Simulation summary

| formula | symmetry | case | functional | remark | result |
|---|---|---|---|---|---|
| TiSi2 (titanium disilicide) | Fddd | Pd randomly substituted for Ti, 11.9 per 100 lattice sites, or 36% of the Ti sites | PBEsol | - | density 4.98 g/cm³; volume change from the perfect crystal with as many sites (uncertain by 0.5 points or more) 0.8 % |
| CuAl2 (copper dialuminide) | I4/mcm | Ge randomly substituted for Al, 2.9 per 100 lattice sites, or 4% of the Al sites | PBEsol | - | density 4.63 g/cm³; volume change from the perfect crystal with as many sites (uncertain by 0.5 points or more) 0.1 % |
| ZrO2 in the tetragonal P42/nmc structure with Se substituted on 3.12% of the anion sites | - | stress-free, Zr32O62Se2 cell | r2SCAN+rVV10 | the tetragonal cell is distorted, and is tetragonal only on average | density 6.023 g/cm³ |